Nb₃V₈Ru (#160), Ta incorporated on the Nb sublattice (Ta_{Nb}) (next to 3 Nb, 1 Ru and 12 V), 16.7% Ta doping / r2SCAN+SOC / average DOS within approximately ±0.4 eV of the Fermi level 0.783 states/eV per atom
IrPt₃(100) slab (#129), film 6.9 angstroms in thickness / HSEsol (remark: doubtful: it includes the strain energy of another functional's geometry) / surface energy 2.5 J m-2